First-principles data

formula; symmetry; case; theory; remark; result
rhombohedral Sc4AgCu2Zn; R-3m; neutral V_Ag, 32-atom host supercell; DFT-r2SCAN; -; density of states within about 0.4 eV of the Fermi level 0.781 states/eV per atom
CrIr3; Pmmn; (100) surface, 8.5 Å film; DFT-r2SCAN; -; work function 5.25 eV
monoclinic BiAt; C2/m; Pb_Bi (5-fold site), substituted fraction x = 1/12; r2SCAN+D3(BJ); -; substitution energy -0.11 eV
In2Ga3AsSb4; Cm; neutral Sb-on-Ga antisite (site 2 of 3), 30-atom cell; DFT (LDA); doubtful; "net spin moment of the cell 0.233 μB; largest spin moment on one atom 0.019 μB"
trigonal ZrVI6; P-31m; Te_I, substituted fraction x = 1/18; HSE06+D3(BJ); "not the ground state; doubtful: it includes the strain energy of another functional's geometry"; substitution energy 1.91 eV
monoclinic PdV2S2Se4; C2/m; nanosheet, 1L; DFT (LDA); -; density of states within about 0.2 eV of the Fermi level 0.273 states/eV per atom
Y8CoAgAu; Cm; -; DFT-PBEsol; -; "reflectance at 589 nm 53.80 %; refractive index at 589 nm 2.752; extinction coefficient at 589 nm 3.122; refractive index at 193 nm 1.127; extinction coefficient at 193 nm 1.629"
trigonal Ti9VSi6; P312; neutral vanadium interstitial, relative to the pure elements, supercell of 32 atoms; DFT-PBEsol; -; defect formation energy 2.40 eV
hexagonal Ca3BSbO3; P63/mmc; Ge_B, substituted fraction x = 1/6; DFT-r2SCAN; -; "net spin moment of the cell 1 μB; largest spin moment on one atom 0.104 μB"
tetragonal CuSn4; P4/nbm; -; DFT-r2SCAN; -; volume 24.2 Å³/atom
hexagonal YbAuSb; P63mc; (10-10)-oriented surface, film thickness 16.1 Å; DFT-r2SCAN; -; work function 4.18 eV
CdZn3Te4; Pmm2; neutral Zn vacancy (site 1 of 2), 32-atom cell; DFT-r2SCAN; -; "mean outward shift of the defect site's first shell of neighbours -0.141 Å; largest shift of a host atom 0.187 Å"
L12 Pt3In; -; Mg_In, substituted fraction x = 1/8; DFT-r2SCAN; -; substitution energy -0.72 eV
monoclinic Na2Li2HfO4; C2/m; (0 0 1)-oriented surface, film thickness 6.1 Å; SevenNet-l3i5+D3(BJ) (machine-learned potential); -; surface energy 0.77 J/m2
Fe2PdNi6; -; (001) slab, roughly 7 angstroms thick, using the ordered phase's crystallographic axes, outermost nickel atoms replaced by platinum; DFT-PBEsol; -; net moment 1.09 μB/atom
cubic VNi7; Fm-3m; neutral vanadium on the nickel site (next to 12 Ni), nickel-rich, 32 atoms/cell; SOGGA; -; defect formation energy -1.02 eV